GGA-PBEsol gives a free-standing 1.19 nm thick (0001) film of Co (P63/mmc) (6 atomic layers, with 9.6 O atoms/nm² adsorbed in an ordered layer on the top face) (remark: not checked against measurements) an adsorption energy per O atom relative to ½ O$_{2}$ (negative = bound, no ZPE) of -2.52 eV.